Simulation summary

interstitial hydrogen in low-density amorphous InGaZnO4 (5.53 g/cm³), sample #4, 168 atoms
functional: HSE06 (relaxed in HSE06)
remark: a learned potential made the glass; the activation energy is too high, to judge by measurements; corrected for the glass's own relaxation
long-range Em from the lowest-energy site in the +1 charge state: 1.33 eV